First-principles data

Co4 Ta1 V1 [F-43m] | PBE | DOS near EF (about ±0.2 eV) 1.756 states/eV per atom | maximum atom-resolved spin moment 0.000 μB | DOS spin polarization near EF -10.30 %
W2C [P-31m], -1.2% biaxial strain in the (10-10) plane | PBEsol | DOS near EF (about ±0.2 eV) 0.552 states/eV per atom | strain energy 7.217 meV per atom | average in-plane normal stress (+ tensile, − compressive) -7.729 GPa
HfTe2 (hafnium(IV) telluride) [P-3m1], uniaxial [0001] strain of +2.4%, laterally clamped | LDA (VWN) | DOS near EF (about ±0.2 eV) 0.310 states/eV per atom | average Fermi velocity 5.138 10⁵ m/s
VNbO4 [Cmmm], +2% biaxial strain in the (001) plane | PBEsol | DOS near EF (about ±0.2 eV) 0.525 states/eV per atom | DOS spin polarization near EF 79.60 % | maximum atom-resolved spin moment 1.439 μB | strain energy 9.403 meV per atom | average in-plane normal stress (+ tensile, − compressive) 7.309 GPa
Nb1 S5 Ta1 [Pm] | PBEsol | DOS near EF (about ±0.2 eV) 0.576 states/eV per atom
Cd1 Ni1 Se2 [R3m], +1.6% (0001) biaxial strain, out-of-plane dimension fixed | PBE | DOS near EF (about ±0.2 eV) 0.739 states/eV per atom | average Fermi velocity 3.064 10⁵ m/s | DOS spin polarization near EF -28.72 % | maximum atom-resolved spin moment 0.789 μB | strain energy 3.398 meV per atom | average in-plane normal stress (+ tensile, − compressive) 1.645 GPa
Fe3 Ni2 Pt1 [C2/m], (001) biaxial strain, ε = +1% | PBE | DOS near EF (about ±0.2 eV) 0.622 states/eV per atom | DOS spin polarization near EF -48.48 % | maximum atom-resolved spin moment 2.759 μB | strain energy 1.982 meV per atom | average in-plane normal stress (+ tensile, − compressive) 2.677 GPa
As2 F2 Sb1 V1 [P-6m2] | vdW-DF-cx | DOS near EF (about ±0.2 eV) 0.365 states/eV per atom
As1 Mn1 P1 W1 [P3m1] | r²SCAN+rVV10 (remark: not the ground state) | DOS near EF (about ±0.2 eV) 0.433 states/eV per atom | average Fermi velocity 3.650 10⁵ m/s | DOS spin polarization near EF -13.35 % | maximum atom-resolved spin moment 2.550 μB
Cu2 Ni1 Sn1 [F-43m], external pressure of 15 GPa | PBEsol | DOS near EF (about ±0.2 eV) 0.354 states/eV per atom | average Fermi velocity 8.957 10⁵ m/s
Pd1 Pt3 [Cmmm] | PBEsol | DOS near EF (about ±0.2 eV) 1.810 states/eV per atom
C4 Co1 Sc3 [Immm], -1% uniaxial deformation along [100] | r²SCAN | DOS near EF (about ±0.2 eV) 0.346 states/eV per atom | strain energy 0.989 meV per atom | tension-positive uniaxial stress -2.664 GPa
Ge4 Si3 Ta1 [P-43m] | PBEsol | DOS near EF (about ±0.2 eV) 0.452 states/eV per atom | GH 22.76 GPa | Young's modulus E in the Hill approximation 62.22 GPa | C11 101.0 GPa | C12 66.17 GPa | C44 27.22 GPa
Bi1 Cu1 Te2 [P-4m2] | r²SCAN+D3(BJ) | DOS near EF (about ±0.2 eV) 0.072 states/eV per atom
CuPt-ordered In2AsSb, (10-10) biaxial strain, ε = -0.75% | PBEsol (remark: doubtful) | DOS near EF (about ±0.2 eV) 0.034 states/eV per atom
full-Heusler FeCo2Si, (001) biaxial strain, ε = +1% | PW91 (remark: doubtful) | DOS near EF (about ±0.2 eV) 0.987 states/eV per atom | DOS spin polarization near EF -60.98 %